DFT results

HSE06 predicts that rhombohedral LuAg6ScSb4S12 (R3) has a computed E_gap of 1.9 eV.